DFT results

[r2SCAN+rVV10] α-cristobalite SiO₂(101) surface with 4.9 single silanol groups per nm², band of the O-H stretch of weakly hydrogen-bonded OH bonded to Si (one mode per cell) at the reacting site after the step O-Mo(NMe2)3* → O-MoH(NMe2)2* + MeN=CH2 (earlier: Mo(NMe2)4 binds at O-H and loses NMe2 as HNMe2), 1.6 nm² surface cell (remark: such values missed their lab check in r2SCAN+rVV10; the product may have lower forms; rough for a hydrogen-bonded group): anharmonicity-corrected wavenumber (Morse model) = 2988 cm⁻¹